| compound | system | theory | remark | IR intensity per cell with the field normal to the surface [km/mol] |
|---|---|---|---|---|
| hydroxylated α-cristobalite SiO$_2$(101) (single silanols, 4.9 OH/nm²) | band of the bend of OH bonded to Si (mixed with the Si-O stretch of OH bonded to Si; motion of the slab's own bonds; the 2nd highest in wavenumber of 3 such; one mode per cell) at the reacting site before the step Ge-O-H* + Hf(NMe2)4 → Ge-O-Hf(NMe2)3* + HNMe2 (earlier: GeCl4 binds at O-H and loses Cl as HCl, then H2O replaces the grafted group's Cl with OH, releasing HCl (three times)), 1.6 nm² cell | r2SCAN+rVV10 | not checked against measurements | 0.0 |